First-principles data

compound	case	functional	remark	Franck–Condon (vertical) charge transition level, +1 → 0, above the Si0.25Ge0.75 valence band edge [eV]	reorganisation energy released in charge state 0 after vertical charge transition from +1 [eV]	1D configuration coordinate offset ΔQ, charge states +1/0 [amu^½ Å]
a Ge dangling bond (backed by two Ge and one Si) near the interface of SiO2 on relaxed Si0.25Ge0.75(001)	0.5 Å into the Si0.25Ge0.75 from interface 2	HSE06	one site in one model; one charge is only metastable; this method failed its lab check on Si and SiC	0.11	0.65	4.7